First-principles data

Calculations on rhombohedral rubidium platinum telluride RbPt2Te3 (0001) [R-3m] with RPBE (remark: relaxed again to a c axis 10% longer than its try's) yield an O adsorption energy (RPBE) of 1.79 eV, a CO adsorption energy (RPBE) of -0.08 eV and a RPBE-calculated ΔE_ads(O) − ΔE_ads(CO) of 1.87 eV.
Calculations on the (-111) surface of triclinic Ca16Ge15O46(CO2) [P-1] with DFT-r2SCAN yield a surface energy of 0.96 J m⁻².
Calculations on AlGeTe [R-3m] with DFT-r2SCAN yield a bulk modulus of 23 GPa.
Calculations on a dilute W solute in TaNbC2 [R-3m] with DFT-r2SCAN yield a dissolution energy of tungsten of 0.50 eV, a solution energy of W referenced to its chemical potential at saturation of 0.85 eV and a ΔV per W atom of -2.0 Å³.
With DFT-r2SCAN, we obtain for the (10-10) surface of ThIrGa [P-62m] a surface energy of 1.49 J m⁻².
With DFT-r2SCAN, we obtain for a H interstitial (H(i)) in orthorhombic scandium hafnium nitride Sc4HfN5 [Immm] a binding energy of a single interstitial H atom of -1.62 eV, a change in cell volume induced by one extra hydrogen atom of 3.3 Å³ and a difference in total cell magnetic moment (with minus without one interstitial H atom) of 0.00 μ_B.
Calculations on the (110) surface of Pt2PdSi [Pnma] with DFT-r2SCAN yield a surface energy of 1.60 J m⁻².
With DFT-r2SCAN, we obtain for tetragonal intermetallic Ca2PdAg [P4/mmm] a magnetic moment of 0.00 Bohr magnetons per atom.
With RPBE, we obtain for the (01-18) surface of Zr3NbC4 [R-3m] (slab: large) an O adsorption energy (RPBE) of -0.05 eV.
With DFT-r2SCAN, we obtain for rhombohedral Sr6BiFe(BO3)6 [R-3] (remark: the magnetic order is undecided) a magnetic moment of 0.16 Bohr magnetons per atom.
When TiP2 (phase not stated) is measured, the density is 4.272 g/cm³ (X-ray). Calculations on orthorhombic titanium phosphide TiP2 [Pnma] with r2SCAN+rVV10 yield a mass density of 4.31 g/cm³, an energy relative to the most stable decomposition products of -30 meV per atom, an atomization energy per atom of 4.92 eV atom⁻¹ and a density of states at the Fermi energy of 0.20 per eV per atom.
With DFT-r2SCAN, we obtain for a He interstitial (He(i)) in orthorhombic Hf3BN2 [Immm] a binding energy of a single interstitial He atom of -4.26 eV, a change in cell volume induced by one extra helium atom of 6.1 Å³ and a difference in total cell magnetic moment (with minus without one interstitial He atom) of 0.00 μ_B.
Calculations on orthorhombic potassium lead telluride K2Pb2Te3 (011) [Pnma] with r2SCAN+rVV10 yield a surface energy of 0.33 J m⁻².
With DFT-r2SCAN, we obtain for monoclinic strontium gold oxide SrAuO2 [C2/m] a magnetic moment of 0.00 Bohr magnetons per atom.
Calculations on orthorhombic intermetallic FeNi5Al2 (221) [Cmmm] with DFT-r2SCAN yield an E_vac − EF of 4.86 eV.
Calculations on Ca2Mg3Ag9 [C222] with DFT-r2SCAN yield a bulk modulus of 67 GPa.